Relaxed structures from a DFT study of the reaction Si-CH3 + H2S → Si-SH + CH4 of one molecule with one Si-CH3 bond in organosilicate glass (SiCOH) with one methyl group to three Si (modelled as Si30C10O55H30)

They can include metastable forms, forms that only their symmetry keeps from distorting, and reference structures, such as a clean host or a free molecule. Many lattices were held, and may come from another functional. Learned potentials proposed many of the starting structures, and made any amorphous part.

A cell of the film after the gas was taken out (10 C, 30 H, 55 O and 30 Si atoms), relaxed in r2SCAN+rVV10:
125
Lattice="11.9381 -0.1924 -0.2767 -0.1928 12.2302 -0.2485 -0.2786 -0.251 11.684" pbc="T T T"
C 9.139 9.791 -0.319
O 3.024 9.252 -0.188
O 5.831 3.162 -0.08
O 1.309 11.208 -0.115
O 3.389 4.219 -0.026
O 0.799 4.622 0.002
O 2.414 6.677 0.085
Si 7.437 10.284 0.141
Si 4.267 2.88 0.23
H 0.018 1.612 0.269
Si 2.215 5.145 0.61
O 10.359 5.14 0.604
H 9.774 9.81 0.569
O 7.761 4.757 0.725
O 4.829 7.478 0.666
O 7.419 11.711 0.946
H 1.495 2.099 1.103
C 0.602 1.475 1.182
O 6.812 9.174 1.152
Si 0.879 11.962 1.25
H 11.738 7.723 1.531
H 9.494 2.257 1.582
Si 9.139 4.7 1.584
O 11.588 10.91 1.614
O 4.157 2.544 1.836
Si 5.793 8.099 1.781
H 0.016 1.854 2.025
H 1.44 8.49 2.165
C 9.456 3.053 2.334
C 2.208 5.074 2.448
O 6.623 6.896 2.436
O 2.079 11.933 2.376
Si 6.867 -0.053 2.542
O 6.494 1.508 2.456
O 5.289 11.352 2.527
C 0.426 8.391 2.571
H 2.075 4.045 2.799
O 8.988 5.806 2.777
Si 11.687 9.822 2.825
H 10.409 3.06 2.873
H 3.153 5.448 2.858
H 1.396 5.684 2.857
O 4.873 8.782 2.929
Si 5.256 2.393 3.002
H 8.668 2.794 3.047
O 5.875 3.826 3.441
H 0.484 7.727 3.442
O 10.17 9.667 3.359
Si 7.777 6.59 3.511
Si 4.861 10.232 3.627
O 7.623 11.927 3.589
Si 2.103 11.482 3.941
O 8.328 7.955 4.152
O 3.39 10.532 4.194
O 0.731 10.678 4.246
O 4.603 1.731 4.326
Si 9.4 9.055 4.629
O 7.124 5.728 4.717
O 5.97 10.277 4.82
Si 6.262 4.385 4.91
Si 7.326 11.168 4.989
H 10.205 5.301 5.076
O 2.432 0.537 5.179
O 8.588 10.244 5.362
Si 3.737 1.37 5.645
O 10.48 8.416 5.625
O 7.195 3.272 5.679
O 4.882 4.688 5.716
C 10.147 5.6 6.128
O 7.277 -0.005 6.43
O 3.3 2.712 6.438
H 9.092 5.705 6.398
O 0.714 7.169 6.357
Si 11.056 7.158 6.457
O 4.642 0.446 6.621
H 10.563 4.785 6.732
Si 3.738 4.231 6.784
O 2.408 5.154 6.752
H 7.429 9.092 7.179
Si 7.405 3.136 7.29
Si 1.882 6.586 7.318
Si 6.061 0.46 7.4
O 3.175 7.573 7.361
O 6.384 1.987 7.838
O 8.886 2.814 7.861
O 7.002 4.596 7.851
O 10.95 7.567 8.036
O 5.607 6.752 8.181
C 7.637 9.437 8.195
H 2.205 9.758 8.229
H 8.503 10.102 8.154
O 4.402 4.381 8.267
O 5.808 11.708 8.425
Si 4.354 7.749 8.461
O 4.843 9.272 8.466
Si 5.754 5.213 8.664
H 1.199 11.126 8.701
O 1.221 6.489 8.812
H 7.917 8.552 8.775
Si 6.12 10.181 8.918
C 2.038 10.493 9.019
H 2.926 11.126 9.08
H 8.75 0.228 9.367
H 10.495 0.538 9.363
Si 9.164 2.614 9.478
Si -0.02 7.295 9.529
C 9.542 0.846 9.805
H 3.679 1.477 9.814
O 3.768 7.25 9.871
O 10.361 3.597 9.958
O 6.086 5.077 10.236
O 11.105 6.119 10.23
O 7.804 3.032 10.266
O 0.434 8.6 10.363
O 6.175 10.198 10.54
Si 1.566 9.752 10.635
H 9.315 10.207 10.626
H 9.568 0.636 10.88
H 2.388 1.005 10.927
C 3.453 1.23 10.859
Si 10.996 4.69 10.972
H 8.876 8.523 10.958
H 4.017 0.326 11.116
Si 6.735 3.882 11.133
Si 3.293 7.48 11.386

A cell of the film with the gas or its products, at a minimum along the reaction's path (10 C, 32 H, 55 O, 1 S and 30 Si atoms), relaxed in r2SCAN+rVV10:
128
Lattice="11.9381 -0.1924 -0.2767 -0.1928 12.2302 -0.2485 -0.2786 -0.251 11.684" pbc="T T T"
C 9.149 9.833 -0.263
Si 3.579 7.76 -0.226
O 3.025 9.28 -0.114
O 5.827 3.184 -0.019
O 3.381 4.235 0.046
O 1.303 11.228 -0.04
O 0.795 4.659 0.098
O 2.43 6.702 0.169
Si 7.447 10.321 0.206
H 0.009 1.635 0.318
Si 4.266 2.9 0.301
H 9.793 9.871 0.618
Si 2.22 5.171 0.692
O 10.34 5.167 0.667
O 4.85 7.516 0.723
O 7.743 4.782 0.813
O 7.428 11.75 1.007
H 1.49 2.134 1.136
C 0.598 1.511 1.23
O 6.83 9.211 1.224
Si 0.874 12.002 1.313
H 11.714 7.751 1.621
H 9.478 2.278 1.662
Si 9.13 4.723 1.659
O 11.583 10.959 1.691
Si 5.804 8.138 1.845
O 4.163 2.571 1.909
H 0.017 1.9 2.072
H 1.422 8.541 2.177
C 9.461 3.079 2.41
O 2.078 11.977 2.437
O 6.505 1.545 2.526
C 2.228 5.097 2.531
O 6.629 6.938 2.512
Si 6.879 -0.016 2.605
C 0.428 8.435 2.629
O 5.298 11.391 2.585
H 10.429 3.088 2.923
H 2.068 4.071 2.88
H 3.187 5.443 2.933
H 1.438 5.728 2.948
O 8.987 5.832 2.851
Si 11.689 9.862 2.89
O 4.873 8.821 2.984
Si 5.264 2.424 3.074
H 8.696 2.822 3.149
O 10.179 9.708 3.442
O 5.876 3.857 3.518
H 0.532 7.781 3.503
Si 7.781 6.621 3.586
Si 4.871 10.27 3.683
O 7.632 11.957 3.651
Si 2.114 11.522 3.998
O 8.343 7.98 4.229
O 3.4 10.575 4.251
O 0.74 10.716 4.314
O 4.609 1.757 4.398
Si 9.405 9.088 4.706
O 7.122 5.763 4.792
O 5.978 10.31 4.877
Si 6.266 4.417 4.986
H 10.197 5.341 5.149
Si 7.332 11.205 5.053
O 2.431 0.572 5.247
O 8.59 10.278 5.434
H 11.477 11.849 5.567
Si 3.741 1.402 5.716
O 10.491 8.463 5.706
O 7.201 3.306 5.756
O 4.883 4.716 5.791
C 10.139 5.642 6.2
S 10.89 0.588 6.324
O 0.714 7.199 6.429
O 7.271 0.026 6.495
O 3.292 2.744 6.506
H 9.084 5.754 6.468
Si 11.057 7.195 6.532
H -0.041 1.668 6.566
O 4.639 0.48 6.697
H 10.548 4.826 6.807
O 2.406 5.182 6.822
Si 3.738 4.261 6.856
H 7.425 9.124 7.244
Si 7.411 3.166 7.366
Si 1.882 6.615 7.389
O 3.175 7.601 7.43
Si 6.061 0.491 7.471
O 6.389 2.017 7.91
O 8.891 2.846 7.942
O 7.001 4.625 7.929
O 10.954 7.599 8.111
H 8.5 10.143 8.21
O 4.4 4.409 8.34
O 5.605 6.779 8.253
C 7.638 9.472 8.258
H 2.191 9.774 8.301
Si 4.353 7.778 8.531
O 4.843 9.301 8.537
O 5.806 11.737 8.495
Si 5.752 5.241 8.739
H 7.927 8.589 8.837
H 1.173 11.136 8.772
O 1.221 6.513 8.883
Si 6.121 10.21 8.987
C 2.019 10.513 9.089
H 2.902 11.153 9.144
H 10.437 0.523 9.447
H 8.688 0.265 9.484
Si 9.166 2.634 9.561
Si -0.021 7.316 9.604
C 9.504 0.864 9.905
H 3.688 1.485 9.89
O 3.761 7.279 9.938
O 10.377 3.603 10.038
O 7.811 3.082 10.343
O 6.079 5.109 10.313
O 11.1 6.133 10.295
O 0.434 8.614 10.448
O 6.178 10.225 10.609
Si 1.562 9.773 10.709
H 9.311 10.243 10.668
C 3.454 1.245 10.934
H 9.533 0.67 10.983
H 2.388 1.022 10.995
Si 10.993 4.71 11.048
H 8.89 8.56 11.028
H 4.015 0.341 11.201
Si 6.73 3.914 11.209

A cell of the film with the gas or its products, at a minimum along the reaction's path (10 C, 32 H, 55 O, 1 S and 30 Si atoms), relaxed in r2SCAN+rVV10:
128
Lattice="11.9381 -0.1924 -0.2767 -0.1928 12.2302 -0.2485 -0.2786 -0.251 11.684" pbc="T T T"
O 0.811 4.453 -0.104
C 9.127 9.333 -0.093
O 1.324 11.008 -0.118
O 3.385 3.916 -0.029
O 3.02 9.015 -0.004
H 0.717 1.622 0.094
O 5.902 3.032 0.169
Si 7.433 9.948 0.252
Si 4.335 2.664 0.361
Si 2.246 4.951 0.483
O 10.452 5.2 0.504
O 7.856 4.748 0.641
O 4.799 7.134 0.738
H 9.557 9.066 0.877
C 0.85 1.375 1.149
O 7.468 11.366 1.063
O 6.729 8.864 1.23
Si 0.943 11.819 1.228
H 9.58 2.23 1.375
H 11.628 7.72 1.352
H 1.71 1.939 1.522
Si 9.251 4.681 1.472
O 11.568 10.895 1.596
H -0.029 1.726 1.696
Si 5.733 7.781 1.87
O 4.165 2.391 1.976
H 1.337 8.409 2.065
C 9.575 3.003 2.151
C 2.214 5.054 2.321
O 6.475 1.194 2.417
C 0.308 8.324 2.434
O 2.134 11.676 2.354
Si 6.658 11.875 2.355
O 6.581 6.617 2.57
O 5.274 11.041 2.564
H 10.535 2.974 2.675
H 3.163 5.442 2.711
H 1.414 5.72 2.658
O 9.082 5.742 2.691
H 2.052 4.066 2.764
Si 11.621 9.753 2.761
H 8.793 2.731 2.868
O 4.772 8.479 2.976
Si 5.331 2.136 3.06
H 0.312 7.608 3.264
O 10.102 9.615 3.317
O 6.063 3.516 3.483
Si 7.856 6.375 3.528
Si 4.816 9.934 3.665
O 7.549 11.695 3.699
Si 2.103 11.265 3.928
O 8.362 7.772 4.136
O 3.359 10.291 4.242
O 0.693 10.517 4.209
O 4.722 1.45 4.395
Si 9.422 8.89 4.584
O 7.344 5.419 4.728
O 5.941 9.94 4.843
Si 6.455 4.098 4.939
O 2.436 0.349 5.126
Si 7.257 10.874 5.063
H 11.686 4.785 5.194
O 10.632 8.259 5.446
O 8.57 9.996 5.409
Si 3.729 1.166 5.644
O 7.354 2.986 5.743
O 5.066 4.423 5.721
S 10.581 5.148 5.868
O 1.019 7.207 6.198
O 3.262 2.572 6.304
Si 11.358 7.085 6.275
O 6.949 11.88 6.282
O 2.632 5.125 6.603
O 4.527 0.253 6.722
Si 3.828 4.035 6.703
H 8.397 6.181 6.915
H 7.292 7.559 6.878
Si 2.133 6.554 7.194
H 9.013 7.84 7.212
C 8.187 7.156 7.347
O 3.396 7.56 7.33
Si 7.452 2.824 7.358
Si 5.957 0.22 7.483
H 8.217 9.876 7.461
O 6.345 1.743 7.848
O 11.197 7.47 7.846
O 7.042 4.272 7.941
O 8.887 2.417 7.982
O 4.403 4.04 8.228
O 5.58 6.38 8.17
O 5.393 8.99 8.302
H 8.022 7.036 8.419
Si 4.587 7.616 8.435
H 2.581 9.624 8.366
C 8.091 10.022 8.528
O 5.687 11.555 8.574
Si 5.738 4.868 8.674
O 1.434 6.392 8.662
H 8.599 10.953 8.781
H 1.75 11.105 8.82
H 8.612 9.208 9.029
Si 6.331 10.112 9.017
C 2.442 10.336 9.183
Si 0.177 7.17 9.374
H 3.396 10.829 9.373
H 10.455 0.3 9.575
Si 9.183 2.432 9.602
O 10.287 3.573 9.915
O 3.967 7.382 9.894
H 3.924 1.145 9.986
O 11.263 6.002 10.044
C 9.728 0.795 10.224
O 0.594 8.473 10.224
H 8.852 0.152 10.343
O 7.781 2.802 10.348
O 5.987 4.792 10.259
O 6.204 9.929 10.63
Si 1.709 9.574 10.687
Si 11.049 4.63 10.863
C 3.678 0.937 11.033
H 8.83 8.172 10.981
H 2.629 0.641 11.077
H 9.512 9.812 11.123
H 10.174 0.902 11.216
Si 6.75 3.711 11.2
H 4.294 0.089 11.354
Si 3.368 7.296 11.378
O 2.228 6.162 11.486

A cell of the film after the reaction, with the volatile product taken out (9 C, 28 H, 55 O, 1 S and 30 Si atoms), relaxed in r2SCAN+rVV10:
123
Lattice="11.9381 -0.1924 -0.2767 -0.1928 12.2302 -0.2485 -0.2786 -0.251 11.684" pbc="T T T"
O 3.104 9.057 -0.16
C 9.226 9.566 -0.249
O 1.394 11.013 -0.084
O 5.922 3.007 -0.032
O 3.457 4.008 -0.011
O 0.876 4.438 0.039
H 0.372 1.487 0.122
O 2.501 6.478 0.055
Si 7.534 10.105 0.202
Si 4.365 2.697 0.279
Si 2.302 4.96 0.619
O 10.445 5.008 0.612
O 4.885 7.278 0.741
H 9.845 9.547 0.65
O 7.852 4.609 0.753
O 7.553 11.519 1.027
C 0.739 1.329 1.139
O 6.865 8.995 1.181
H 1.617 1.963 1.28
Si 0.978 11.813 1.258
H 9.553 2.11 1.593
Si 9.236 4.557 1.599
O 11.667 10.803 1.642
H -0.028 1.677 1.837
H -0.14 7.807 1.826
Si 5.864 7.919 1.833
O 4.261 2.394 1.892
H 1.506 8.373 2.173
C 9.563 2.908 2.344
Si 6.781 12.007 2.35
O 2.176 11.782 2.387
O 6.597 1.334 2.477
C 2.32 4.938 2.459
O 6.714 6.73 2.485
C 0.494 8.277 2.586
O 5.394 11.18 2.57
H 10.54 2.897 2.84
H 2.177 3.923 2.844
H 3.276 5.311 2.845
O 9.095 5.66 2.796
H 1.523 5.573 2.859
Si 5.377 2.234 3.041
O 4.953 8.613 2.983
H 8.804 2.661 3.092
Si -0.171 9.905 3.126
O 10.253 9.565 3.396
O 6.016 3.66 3.469
Si 7.885 6.433 3.547
H 0.558 7.609 3.453
Si 4.95 10.067 3.671
O 7.707 11.779 3.664
Si 2.2 11.347 3.957
O 8.434 7.812 4.159
O 3.477 10.387 4.223
O 0.819 10.557 4.269
O 4.736 1.577 4.374
Si 9.492 8.914 4.651
H 10.733 5.114 4.835
O 7.241 5.572 4.752
Si 6.39 4.225 4.94
O 6.053 10.109 4.87
Si 7.407 11.001 5.053
O 2.534 0.408 5.185
O 8.674 10.077 5.417
O 10.603 8.268 5.62
Si 3.84 1.226 5.676
O 7.311 3.104 5.712
O 5.001 4.532 5.73
S 10.307 5.184 6.11
O 0.892 7.128 6.365
O 7.356 -0.184 6.503
O 3.405 2.573 6.463
Si 11.234 7.049 6.452
O 4.718 0.286 6.664
O 2.527 5.034 6.729
Si 3.849 4.094 6.793
H 7.563 8.989 7.246
Si 7.504 2.967 7.324
Si 2.029 6.462 7.322
O 3.333 7.425 7.396
Si 6.133 0.308 7.451
O 6.451 1.842 7.862
O 8.966 2.599 7.909
O 7.115 4.429 7.888
O 11.049 7.379 8.031
O 5.759 6.608 8.222
H 8.618 10.016 8.223
O 4.5 4.265 8.278
C 7.761 9.339 8.261
H 2.322 9.59 8.259
Si 4.502 7.597 8.507
O 4.974 9.124 8.523
O 5.878 11.576 8.492
Si 5.871 5.06 8.689
H 1.317 10.96 8.732
O 1.347 6.347 8.804
H 8.049 8.457 8.841
Si 6.23 10.057 8.98
C 2.148 10.32 9.054
H 3.038 10.947 9.13
H 10.548 0.332 9.379
H 8.806 0.039 9.516
Si 9.248 2.422 9.525
Si 0.09 7.114 9.53
C 9.632 0.661 9.88
H 3.797 1.245 9.886
O 3.915 7.085 9.912
O 10.442 3.413 9.995
O 11.218 5.927 10.216
O 7.89 2.851 10.312
O 6.182 4.908 10.264
O 0.517 8.428 10.362
O 6.284 10.073 10.6
Si 1.658 9.567 10.658
H 9.436 9.983 10.719
C 3.585 1.014 10.936
H 9.734 0.48 10.955
H 2.526 0.763 11.017
Si 11.085 4.515 10.987
H 8.936 8.306 11.009
H 4.175 0.13 11.207
Si 6.827 3.718 11.167
Si 3.388 7.29 11.413

A cell of the film after the reaction, with the volatile product taken out (9 C, 28 H, 55 O, 1 S and 30 Si atoms), relaxed in r2SCAN+rVV10:
123
Lattice="11.9381 -0.1924 -0.2767 -0.1928 12.2302 -0.2485 -0.2786 -0.251 11.684" pbc="T T T"
C 9.256 9.622 -0.292
O 3.158 9.086 -0.173
O 5.916 2.982 -0.094
O 1.428 11.032 -0.086
O 3.474 4.049 0
O 0.886 4.489 0.018
O 2.535 6.517 0.131
H 0.232 1.454 0.158
Si 4.357 2.711 0.248
Si 7.564 10.133 0.186
Si 2.307 4.983 0.637
O 10.418 5.006 0.561
H 9.89 9.599 0.596
O 4.965 7.318 0.683
O 7.831 4.567 0.766
O 7.569 11.555 0.999
C 0.704 1.325 1.134
H 1.589 1.965 1.164
O 6.934 9.021 1.193
Si 0.981 11.82 1.252
H 9.611 2.123 1.621
Si 9.236 4.561 1.587
O 11.685 10.781 1.626
H -0.128 7.806 1.793
Si 5.903 7.952 1.814
H 0.015 1.69 1.901
O 4.27 2.388 1.858
H 1.518 8.326 2.206
Si 6.797 12.038 2.325
C 9.597 2.934 2.359
O 2.173 11.813 2.386
O 6.615 1.367 2.468
C 2.286 4.889 2.476
O 6.716 6.763 2.508
O 5.408 11.215 2.539
C 0.491 8.251 2.581
O 9.095 5.694 2.749
H 2.133 3.858 2.811
H 10.567 2.961 2.865
H 3.235 5.241 2.898
H 1.482 5.505 2.889
O 4.954 8.65 2.93
Si 5.372 2.242 3.021
H 8.837 2.683 3.106
Si -0.158 9.886 3.113
H 0.503 7.569 3.439
O 10.264 9.555 3.384
O 5.985 3.676 3.461
Si 7.906 6.442 3.542
Si 4.961 10.097 3.633
O 7.722 11.802 3.64
Si 2.202 11.356 3.948
O 8.456 7.803 4.195
O 3.493 10.411 4.199
O 4.726 1.571 4.348
O 0.835 10.542 4.253
O 7.271 5.557 4.743
Si 9.505 8.929 4.653
O 6.067 10.125 4.831
Si 6.384 4.23 4.928
Si 7.415 11.023 5.025
O 2.529 0.409 5.189
O 8.681 10.102 5.396
Si 3.841 1.227 5.66
O 7.293 3.1 5.704
O 5.005 4.555 5.729
O 10.612 8.324 5.651
S 10.345 5.228 6.072
O 3.415 2.58 6.443
O 0.879 7.093 6.358
O 7.355 -0.169 6.48
Si 11.238 7.095 6.473
O 4.721 0.292 6.651
O 2.527 5.026 6.743
H 9.181 5.567 6.66
Si 3.856 4.096 6.789
H 7.526 8.981 7.215
Si 7.496 2.963 7.314
Si 2.024 6.455 7.326
Si 6.134 0.307 7.439
O 3.325 7.425 7.386
O 6.453 1.839 7.866
O 8.969 2.614 7.883
O 7.12 4.438 7.869
O 11.103 7.495 8.043
O 5.75 6.607 8.221
C 7.738 9.312 8.235
H 8.608 9.972 8.202
O 4.513 4.251 8.274
H 2.31 9.571 8.253
Si 4.486 7.59 8.506
O 4.956 9.118 8.541
O 5.881 11.564 8.472
Si 5.875 5.059 8.685
H 1.274 10.92 8.717
O 1.341 6.354 8.808
H 8.013 8.417 8.803
Si 6.223 10.046 8.973
C 2.129 10.311 9.037
H 3.002 10.965 9.085
H 8.825 0.05 9.43
H 10.571 0.341 9.371
Si 9.266 2.431 9.498
Si 0.101 7.144 9.538
C 9.635 0.664 9.838
H 3.757 1.295 9.842
O 3.881 7.059 9.896
O 10.472 3.409 9.962
O 11.193 5.944 10.18
O 7.915 2.865 10.294
O 6.201 4.908 10.256
O 0.554 8.416 10.419
O 6.296 10.071 10.593
Si 1.685 9.577 10.664
H 9.446 10.055 10.677
H 9.69 0.467 10.914
C 3.528 1.058 10.888
H 2.461 0.844 10.957
Si 11.084 4.53 10.955
H 8.974 8.369 10.951
H 4.083 0.15 11.153
Si 6.833 3.704 11.154
Si 3.418 7.309 11.414

A cell of the film after the gas was taken out (10 C, 30 H, 55 O and 30 Si atoms), relaxed in r2SCAN+rVV10:
125
Lattice="11.9381 -0.1924 -0.2767 -0.1928 12.2302 -0.2485 -0.2786 -0.251 11.684" pbc="T T T"
C 9.147 9.831 -0.26
Si 3.579 7.758 -0.225
O 3.027 9.279 -0.11
O 5.828 3.185 -0.019
O 3.381 4.235 0.045
O 1.304 11.228 -0.039
O 0.795 4.659 0.097
O 2.428 6.701 0.167
Si 7.446 10.32 0.21
H 0.013 1.633 0.317
Si 4.266 2.9 0.302
H 9.792 9.868 0.621
Si 2.22 5.17 0.691
O 10.34 5.171 0.665
O 4.849 7.512 0.725
O 7.743 4.786 0.81
O 7.429 11.748 1.013
H 1.492 2.131 1.14
C 0.599 1.508 1.23
O 6.827 9.21 1.226
Si 0.875 11.998 1.316
H 11.705 7.752 1.614
H 9.478 2.285 1.655
Si 9.13 4.729 1.656
O 11.58 10.956 1.689
Si 5.802 8.136 1.848
O 4.164 2.572 1.91
H 0.015 1.897 2.07
H 1.414 8.535 2.18
C 9.46 3.084 2.404
O 2.076 11.975 2.441
O 6.504 1.544 2.527
C 2.228 5.098 2.53
O 6.628 6.937 2.514
Si 6.876 -0.017 2.609
C 0.418 8.431 2.625
O 5.296 11.389 2.589
H 10.427 3.093 2.918
H 2.071 4.073 2.881
H 3.187 5.447 2.932
H 1.437 5.728 2.947
O 8.987 5.835 2.85
Si 11.684 9.86 2.892
O 4.87 8.82 2.985
Si 5.263 2.424 3.076
H 8.692 2.827 3.14
O 10.17 9.704 3.434
O 5.878 3.857 3.517
H 0.514 7.775 3.498
Si 7.781 6.624 3.587
Si 4.863 10.268 3.686
O 7.628 11.96 3.658
Si 2.104 11.519 4.005
O 8.338 7.983 4.232
O 3.394 10.572 4.254
O 0.735 10.71 4.312
O 4.613 1.757 4.4
Si 9.405 9.091 4.705
O 7.124 5.763 4.792
O 5.971 10.307 4.88
Si 6.266 4.418 4.986
H 10.199 5.342 5.148
Si 7.325 11.199 5.056
O 2.433 0.572 5.246
O 8.588 10.279 5.434
Si 3.739 1.401 5.716
O 10.488 8.46 5.704
O 7.2 3.306 5.756
O 4.885 4.72 5.792
C 10.141 5.642 6.2
O 0.715 7.201 6.429
O 7.274 0.025 6.498
O 3.302 2.743 6.508
H 9.086 5.754 6.468
Si 11.057 7.196 6.53
O 4.64 0.477 6.695
H 10.551 4.825 6.805
O 2.41 5.186 6.819
Si 3.739 4.261 6.856
H 7.423 9.121 7.248
Si 7.407 3.168 7.366
Si 1.883 6.616 7.387
O 3.175 7.604 7.431
Si 6.06 0.49 7.471
O 6.388 2.016 7.911
O 8.888 2.844 7.939
O 7.002 4.627 7.931
O 10.956 7.602 8.11
H 8.499 10.137 8.214
O 4.401 4.412 8.34
O 5.606 6.782 8.255
C 7.636 9.468 8.262
H 2.201 9.774 8.305
Si 4.353 7.779 8.533
O 4.843 9.303 8.54
O 5.81 11.738 8.496
Si 5.752 5.243 8.739
H 7.924 8.585 8.841
H 1.185 11.136 8.775
O 1.223 6.515 8.882
Si 6.121 10.21 8.99
C 2.03 10.511 9.094
H 2.913 11.151 9.15
H 10.448 0.532 9.436
H 8.696 0.267 9.469
Si 9.164 2.641 9.557
Si -0.018 7.318 9.602
C 9.51 0.868 9.889
H 3.688 1.484 9.892
O 3.762 7.279 9.94
O 10.376 3.607 10.036
O 7.81 3.078 10.344
O 6.081 5.111 10.312
O 11.103 6.136 10.293
O 0.436 8.616 10.446
O 6.178 10.229 10.612
Si 1.566 9.772 10.712
H 9.31 10.24 10.671
C 3.456 1.244 10.937
H 9.545 0.667 10.965
H 2.39 1.02 11
Si 10.995 4.713 11.046
H 8.887 8.558 11.031
H 4.018 0.342 11.204
Si 6.73 3.915 11.208

A cell of the film with the gas or its products, at a minimum along the reaction's path (10 C, 32 H, 55 O, 1 S and 30 Si atoms), relaxed in r2SCAN+rVV10:
128
Lattice="12.0529 -0.1665 0.149 -0.1665 11.8521 0.194 0.1479 0.1981 12.4905" pbc="T T T"
O 10.509 0.043 0.23
H 2.981 3.956 0.527
O 3.882 9.1 0.502
C 8.344 9.486 0.564
H 9.421 9.642 0.637
O 4.319 1.195 0.678
Si 2.729 1.534 0.733
Si 8.832 5.372 0.721
H 1.34 3.525 1.042
H 10.249 7.351 0.973
H 7.855 10.368 0.98
O 5.72 7.29 1.111
O 6.743 2.137 1.159
C 2.402 3.29 1.176
H 8.072 8.632 1.189
O 9.399 2.11 1.393
C 9.829 6.597 1.645
Si 10.211 0.743 1.655
Si 5.551 1.191 1.699
O 8.085 4.342 1.74
H 2.848 6.36 1.706
Si 4.488 8.182 1.703
O 1.997 0.522 1.808
Si 8.024 2.757 1.948
H 10.654 6.06 2.12
O 5.954 11.535 2.113
H 2.684 3.498 2.213
C 3.208 7.09 2.438
H 9.263 7.104 2.432
O 11.576 1.07 2.472
O 9.119 11.586 2.687
H 2.354 7.678 2.785
Si 0.828 0.466 2.93
O 5.089 9.143 2.874
O 5.008 1.73 3.14
H 0.022 4.185 3.106
H 11.825 7.753 3.101
H 3.615 6.54 3.293
Si 5.81 10.487 3.353
O 7.868 2.377 3.498
O 0.22 10.8 3.478
O 7.296 10.15 3.919
Si 8.691 10.951 4.105
S 11.091 4.148 4.16
C 11.815 7.899 4.184
O 1.308 1.208 4.284
H 11.081 2.826 4.391
H 0.741 7.779 4.432
O 4.952 11.246 4.517
Si 5.027 1.003 4.598
H 11.068 7.221 4.61
Si 11.447 9.638 4.629
O 9.841 9.934 4.569
O 8.676 0.327 4.965
Si 7.87 1.741 4.969
O 3.718 1.43 5.399
O 6.336 1.49 5.424
H 6.459 7.744 5.46
Si 2.119 1.457 5.677
H 1.831 3.906 5.795
O 8.606 2.803 5.914
H 7.085 6.161 5.955
H 5.34 6.465 5.964
C 6.318 6.915 6.161
O 11.889 9.92 6.159
C 1.612 3.045 6.433
H 0.536 3.045 6.635
O 1.836 0.255 6.723
H 11.998 6.62 6.968
H 2.132 3.17 7.388
Si 8.991 3.197 7.423
O 9.764 4.612 7.409
H 0.798 5.417 7.548
Si 11.407 10.072 7.687
C 0.11 6.242 7.753
Si 6.436 7.499 7.898
O 3.288 10.233 7.913
O 10.598 11.456 7.882
O 9.95 2.035 8.037
O 7.861 8.259 8.129
O 10.457 8.837 8.077
O 5.26 8.571 8.214
Si 2.016 11.185 8.185
O 8.194 0.038 8.265
O 7.633 3.282 8.291
H 3.75 4.61 8.32
Si 9.729 0.501 8.516
H 0.587 6.926 8.461
O 0.698 10.261 8.453
Si 10.576 5.444 8.569
O 6.308 6.239 8.927
Si 9.255 8.182 8.936
Si 4.558 9.862 8.857
O 5.532 11.156 8.867
H 3.195 6.107 9.084
O 9.64 6.632 9.164
O 2.519 0.237 9.305
C 3.685 5.146 9.273
Si 6.831 11.797 9.571
Si 7.246 2.956 9.835
O 10.799 4.405 9.79
O 6.708 1.435 9.944
H 3.051 4.56 9.946
Si 5.373 5.391 9.954
O 9.938 0.406 10.122
O 6.077 3.959 10.274
O 9.127 8.986 10.334
O 4.056 9.518 10.351
O 0.324 0.312 10.638
H 1.412 7.948 10.61
O 8.586 3.157 10.731
Si 1.916 0.206 10.811
O 7.277 10.862 10.798
Si 10.09 3.688 11.045
O 6.733 8.361 11.239
Si 11.009 0.825 11.253
Si 7.922 9.477 11.329
O 11.062 2.436 11.389
O 5.301 6.183 11.383
H 2.609 6.957 11.471
C 2.023 7.881 11.517
O 2.372 1.467 11.703
Si 3.106 9.364 11.656
O 2.169 10.695 11.756
Si 6.43 7.057 12.146
O 10.005 4.741 12.259
O 7.813 6.239 12.303
H 1.34 7.813 12.37
